1. α-PbO2-structured TiO2 with 2 Y_Ti and 1 W_Ti substitutions in 16 formula units, most favorable arrangement found, P1 symmetry, no external stress: r²SCAN+rVV10 (remark: not checked against measurements; the α-PbO2-type cell is partly reconstructed; the α-PbO2-type cell's phonons weren't tested) avg. bond distance for Y 2.256 Å, Y-site ECoN 6.4, avg. bond distance for Ti 1.938 Å, Ti-site ECoN 5.3, avg. bond distance for W 1.873 Å, W-site ECoN 5.1
2. monoclinic indium gallium zinc oxide (InGaZnO4) (P2/m), Ga–vacancy complex (Ga(Zn)–V(Zn)), ordered cation arrangement, net magnetization 1 μB (q = +2), 0 μB (q = +1): r2SCAN (remark: one charge is never the lowest (negative U); from an extrapolated curve; such values missed their lab check) Franck–Condon relaxation energy in charge state +2 after a vertical transition from charge state +1 1.00 eV, mean number of phonons emitted (Huang–Rhys factor) on relaxing in charge state +2 from the charge +1 geometry 33
3. monoclinic hafnium dioxide, S–W complex (S(O)–W(Hf)), charge +1, spin 1/2, on the O site with 4 Hf at a mean 2.20 Å, about C1 symmetry, nucleus: Hf with 7 O at 2.03 to 2.24 Å, 3.23 Å from the atom with the most spin: r²SCAN on HSE06 geometries Voronoi atomic spin population ρ 0.001 electrons
4. Si(111)–OH at 100% coverage of the Si atop sites, gain peak (mostly the O-H stretch of hydrogen-bonded OH bonded to Si) in the infrared difference spectrum (after less before, reacting groups only, field normal to the surface, 20 cm-1 line width) of the step O-H* + HfCl4 → O-HfCl3* + HCl, 1.2 nm² surface cell: r²SCAN+rVV10 (remark: not checked against measurements; an idealized termination; the product may have lower forms) integrated absorption intensity A gained per cell, as for one IR line of equal height 100 km/mol
5. fluorinated anatase TiO2(001) (F_term = 4.7 nm⁻²) after exchanging 2.3 O nm⁻² for 2 F each, removal of one surface atom as TiF4(g), 1.28 nm² supercell: r²SCAN+rVV10 (remark: not checked against measurements; a rebuilt layer, which a real surface needn't reach; an upper bound) removal energy at the easiest site found, with any ligands taken from the surface 4.98 eV
6. a-InGaZnO (In:Ga:Zn = 4:2:3), Zn atom (neighbours O at 1.92, 2.00 and 2.06 Å; H at 1.64 Å; nearest metal Zn at 2.98 Å; 1.64 Å from the defect) at an O vacancy holding one H (charge -1; as H on metal; the missing O was bonded to 2 In and 2 Zn; nearest metals In at 1.7 Å, In at 2.1 Å, Zn at 2.3 Å, Zn at 2.3 Å and In at 3.2 Å): HSE06 on r²SCAN geometries (remark: such values missed their lab check; a learned potential made the glass; metals trap two of the electrons, and in HSE06 such forms are almost never as stable as charge +1) ⁶⁷Zn quadrupole coupling constant (C_Q) 14.7 MHz, ηQ 0.05
7. SiH2(NHtBu)2 adsorbed on GaN(0001), with OH on three in four of the top Ga atoms and H2O on the rest, not dissociated, surface concentration 0.95E14 cm-2: r²SCAN+rVV10 (remark: the slab has an unscreened polarization field; the surface is metastable, as it has a lower form) shortest H-bond distance r(H···N), surface O-H donor 2.02 Å, largest Δr(Si–N) upon adsorption 0.025 Å, largest Δr(C–N) upon adsorption 0.020 Å, largest Δr(Si–H) upon adsorption 0.011 Å
8. Ru(cod)(CO)2 + SiH2Cl2 → RuH(SiHCl2)(cod)(CO)2 (gas phase, oxidative addition), cod: 1,5-cyclooctadiene: ωB97M-V//ωB97X-D3(BJ) (remark: this method missed its lab check on activation energies) enthalpic barrier at 298 K from infinitely separated reactants along the singlet reaction path -15.3 kJ/mol
9. short-circuited TiC(111)/HfO2(001)/TiC(111) capacitor with a polar Pca2_1 film and C-terminated electrodes, 8 cation planes thick, rock-salt TiC strained to fit the film, single domain, polarization counted from cubic fluorite: LDA on r²SCAN+rVV10 geometries (remark: the same calculation in HSE06 missed its lab check; an electrode reconstructed; an interface reacted) Φn (P pointing away from the interface) 1.49 eV, electron Schottky barrier height with polarization pointing toward the interface 2.60 eV, hole SBH at the interface on the tail side of the polarization vector 2.92 eV, Schottky barrier for holes ΦBp (P toward the contact) 1.80 eV
10. zircon-type hafnium orthosilicate, F–vacancy complex (F(O)–V(O)), charge 0, spin 1/2, about Cs symmetry, nucleus: Hf with 7 O at 2.08 to 2.27 Å, 2.98 Å from the atom with the most spin: HSE06 (remark: this charge is never the stable one) Voronoi atomic spin population ρ 0.061 electrons, PAW-sphere s spin population of the atom 0.002 electrons, Np↑ − Np↓ in the atom's PAW sphere 0.001 electrons, Nd↑ − Nd↓ in the atom's PAW sphere 0.040 electrons
11. alpha-Al2O3 (R-3c), Ni on Al's site, charge 0, spin 1/2, about C1 symmetry, nucleus: O with 3 Al at 1.84 to 1.94 Å and 1 Ni at 1.94 Å, 1.94 Å from the atom with the most spin: HSE06 isotropic ¹⁷O hyperfine constant A_iso -35.8 MHz, axial component of the ¹⁷O hyperfine tensor, (A∥ − A_iso)/2 -7.83 MHz, Voronoi atomic spin population ρ 0.038 electrons, PAW-sphere s spin population of the atom 0.004 electrons, Np↑ − Np↓ in the atom's PAW sphere 0.031 electrons
12. (101)-oriented α-cristobalite SiO2 with a single-silanol surface concentration of 4.9 × 10¹⁴ cm⁻², N atom (in a molecule with no bond to the surface; bonded to 2 H and C; accepting an H bond from O, donating an H bond to O) of intact adsorbed ethylenediamine, adsorbed at an areal density of 0.61/nm²: r²SCAN on r²SCAN+rVV10 geometries atoms-in-molecules (AIM) charge on N in the ground state -1.20 e, final-state partial charge on N from Bader analysis, including the charge of the core hole -1.23 e, ΔN_Bader of the adsorbate (core-hole state minus ground state, overestimates charge transfer) 0.12
13. pristine monoclinic ZrO2(-111), F atom (bonded to Cl) of intact adsorbed ClF3, adsorbed at an areal density of 0.75/nm²: PBEsol ΔSCF on r²SCAN+rVV10 geometries (remark: its lab check passed, but had no case like this; at best metastable, as a reacted form is lower; less sure, as electrons probably drifted into a level that the hole pulls down) F 1s BE (vs. E_vac of the adsorbate-free surface, one-point calibration to experiment) 689.36 eV
14. ligand-transfer intermediate in the gas-phase reaction RhCl3 + BBr3 → RhBrCl2 + BBr2Cl, singlet state, old and new bonds both present: ωB97X-D3(BJ) B-Cl bond distance (bond that forms during the reaction) 1.85 Å, MBO(B–Cl) for the bond formed during the reaction 1.01
15. amorphous In-Ga-Zn oxide (In:Ga:Zn = 1:4:1), O atom (neighbours Ga at 1.88 Å (which has 4 O), Ga at 1.95 Å (5 O), Ga at 1.96 Å (4 O); 3.83 Å from the defect) at an O vacancy holding one H (charge +1; as H on metal; the missing O was bonded to 2 Ga and 1 Zn; nearest metals Ga at 1.7 Å, Ga at 2.2 Å, Zn at 2.7 Å, Ga at 2.9 Å and Ga at 3.5 Å): r²SCAN ΔSCF (remark: not checked against measurements; a learned potential made the glass; without the cell's charged background, about 0.2 eV higher per unit of positive charge) core-electron binding energy shift ΔCEBE of O 1s from the O mean in the defect-free film 0.74 eV
16. TDMAHf on a bare nickel (100) surface, not dissociated, surface concentration 1.04E14 cm-2: r²SCAN+rVV10 adsorbate charge state from Bader charge analysis (net charge, electron gain negative) -0.03 e, work function change upon adsorption -1.76 eV, modulus of the adsorbate's Hirshfeld-projected spin magnetic moment 0.12 μB
17. amorphous Si3N4 with 4.3 NH2 and 4.3 NH per nm², etch step (*N)SiF3 + H2O(g) → *NH + SiF3(OH)(g) (H2O breaking the last Si-N back bond; once the site has reacted with 2 HF), at the Si that starts bonded to F at 1.58, F at 1.58, F at 1.58 and N at 1.67 Å, whose 1.67 Å bond breaks, 1.16 nm² cell: HSE06-D3(BJ)//r²SCAN+rVV10 (remark: not checked against measurements; one patch of a glass that a learned potential made; one site of one small amorphous model; the surface is metastable, as it has a lower form) energy change on adsorption of the intact reactant (negative if bound) -0.40 eV
18. interstitial H in amorphous In-Sn oxide (In:Sn = 5:1): DD-PBE0 (remark: a learned potential made the glass; the activation energy is too high, to judge by measurements on In-Ga-Zn oxides) spread (σ) between samples of the long-range migration energy barrier from the most stable site, charge +1 0.08 eV
19. an NbOI2-type monolayer of TaOBrI (Br above, I below), in a form with no polar shift, on its own relaxed lattice: r2SCAN (remark: not checked against measurements; it has no polar well) relative energy (polar phase set to zero) 0.01 meV per 8-atom cell
20. a-GaZnO (Ga:Zn = 1:1), O atom (of a hydroxyl; neighbours Ga at 1.83 Å (which has 4 O), Zn at 2.00 Å (4 O); H at 1.035 Å; 1.04 Å from the defect) at interstitial H (charge +1; as a hydroxyl; nearest metals Ga at 2.3 Å, Zn at 2.3 Å, Ga at 2.4 Å, Ga at 2.6 Å and Zn at 2.8 Å), broadening width 1 eV, energies corrected to reproduce the experimental peak in ZnO: r²SCAN with half a core hole (remark: such values missed their lab check; a learned potential made the glass) O K-edge absorption onset at a cross section of 0.25 Mb 533.67 eV, E_centroid (O K-edge XAS, 528–548 eV) 540.46 eV, oxygen K-edge absorption peak energy (1st of 3 peaks) 538.6 eV, E_peak (O K-edge XAS, 2nd of 3 peaks) 541.9 eV, O K-edge absorption peak energy (3rd of 3 peaks) 546.9 eV
21. GaN in the flat-layer P6_3/mmc-type hexagonal structure (planarity imposed), with Mg on 25% and Mo on 8.33% of cation sites, stress-free, Ga32Mg12Mo4N48 SQS supercell, one configuration: r²SCAN+rVV10 (remark: an electronic state is unsure) effective coordination of Ga atoms 3.8, mean bond length of gallium atoms 1.965 Å, effective coordination of Mo atoms 3.9, mean bond length of molybdenum atoms 1.906 Å, effective coordination of Mg atoms 4.4, mean bond length of magnesium atoms 2.101 Å
22. amorphous Ga2O3 (a-Ga2O3), Ga atom (bonded to 4 O; 1.57 Å from the defect) at an O vacancy with one H 2.9 Å away (charge -1; as H on metal; the missing O was bonded to 3 Ga; the metals nearest to the vacant site are Ga at 1.3 Å, Ga at 1.6 Å, Ga at 2.6 Å, Ga at 3.5 Å and Ga at 3.5 Å): LAK on r²SCAN geometries (remark: such values missed their lab check; a learned potential made the glass; metals trap two of the electrons) ⁷¹Ga quadrupole coupling constant (C_Q) 23.0 MHz
23. Mn at the coincidence boundary between Ru (0001) and WC-prototype TaN (0001) terminated by N, interfacial solute density of one atom per 1.01 nm², 16:13 surface cells in coincidence at 13.9°, TaN side strained by 2.2% and 2.2%: r2SCAN (remark: not checked against measurements; an idealized interface, with no sites tried inside the TaN) solute binding energy at the most stable site relative to a substitutional site in bulk Ru, negative if bound -1.10 eV
24. amorphous In2O3 (a-In2O3), O atom (bonded to 4 In; 2.26 Å from the defect) at interstitial H (charge -1; as a hydroxyl; nearest metals In at 2.6 Å, In at 2.7 Å, In at 2.7 Å, In at 2.9 Å and In at 2.9 Å): LAK on r²SCAN geometries (remark: such values missed their lab check; a learned potential made the glass; metals trap two of the electrons, and in HSE06 such forms are almost never as stable as charge +1; includes a lasting rearrangement of the glass; the sign means little, as η is near 1) ¹⁷O C_Q -1.67 MHz
25. BN (F-43m), Cr on B's site, charge +1, spin 1, about Td symmetry, nucleus: B with 4 N at 1.54 to 1.57 Å, 2.62 Å from the atom with the most spin, mean of 12 alike: DD-PBE0 on HSE06 geometries isotropic ¹¹B hyperfine coupling constant 7.14 MHz, dipolar hyperfine coupling T of ¹¹B (A∥ = a_iso + 2T) 1.59 MHz, ¹¹B quadrupolar coupling constant CQ -0.43 MHz, Voronoi atomic spin population ρ 0.011 electrons
26. Y₁ on H-passivated diamond(111) (one H per top C atom): PBEsol (remark: the same calculation in r2SCAN+rVV10 missed its lab check on barriers) ΔE_hop, easy direction 0.002 eV
27. the aqueous cleavage of the Si-N bond of Si(OSi(OH)3)(OH)2-NHSiH3 (a cluster model of nitride with silica on it) by HF2⁻ with NH4⁺, 3 further explicit waters, etchant at 1 mol/L, its parts already together, associative path: LC-ωPBE-D3(BJ)/SMD//B3LYP-D4 (remark: this method missed its lab check; ωB97M-V's Si-N barriers are far below those from measured etch rates) free energy of activation ΔG_act (25 °C, max. rise from reactants or any prior minimum) 44.1 kJ/mol, log10 k (Eyring, per bond, k in s⁻¹, 25 °C, 1 M preassociated etchant) 5.1
28. reaction SiH3SiH2* → SiH3* + SiH2* on Ni-terminated δ-Ni2Si(100) (axes b < a < c) precovered with 13.4 Si per nm², supercell area of 1.05 nm²: RPBE//rev-vdW-DF2 (remark: the surface itself rearranges) Ea from the adsorbed reactant 1.49 eV, ETS − E(separately adsorbed products) 1.86 eV
29. a-InGaZnO (In:Ga:Zn = 3:2:1), O atom (bonded to 2 In, 1 Ga and 1 Zn; 2.85 Å from the defect) at an O vacancy (charge +2; the missing O was bonded to 1 In, 1 Ga and 1 Zn; nearest metals In at 2.2 Å, Ga at 2.5 Å, Zn at 2.7 Å, Zn at 2.7 Å and In at 3.5 Å): LAK on r²SCAN geometries (remark: such values missed their lab check; a learned potential made the glass) ¹⁷O C_Q -3.76 MHz
30. the gas-phase ion-pair formation e⁻ + Zr(iPr)Cl3 → Zr(iPr)Cl2⁺ + Cl⁻ + e⁻: CCSD(T)//ωB97X-D3(BJ) (remark: not checked against measurements) reaction threshold energy from thermochemistry at 0 K 8.14 eV
31. diamond-cubic germanium (Fd-3m), substitutional Mg atom, at the measured lattice, charge -1, spin 1/2, about Cs symmetry, nucleus: Mg with 4 Ge at 2.51 to 2.57 Å, part of the defect, 2.57 Å from the atom with the most spin: r²SCAN on HSE06 geometries (remark: not fully relaxed; probably depends on the cell's size; sensitive to the k-mesh) ²⁵Mg nuclear quadrupole coupling constant 4.43 MHz, Voronoi atomic spin population ρ 0.060 electrons
32. B4 zinc(II) oxide, Ag–Si complex (Ag(Zn)–Si(Zn)), charge +2, spin 1/2, about C1 symmetry, nucleus: Zn with 4 O at 1.96 to 1.98 Å, 3.1 Å from the atom with the most spin: HSE06 (remark: the sign means little, as η is near 1) CQ(⁶⁷Zn) -5.48 MHz, quadrupolar asymmetry parameter ηQ 0.99